Simulation summary

In experiments on Tl4GeS4 (phase not stated), the band gap is 2.1 eV. At the HSE06 level, Tl4GeS4 (No. 9) shows a theoretical VBM–CBM gap of 2.31 eV. When HgTe (F-43m) is measured, the band gap is 0.0 eV (300 K). At the HSE06 level, wurtzite HgTe (P63mc) shows a theoretical VBM–CBM gap of 0.00 eV.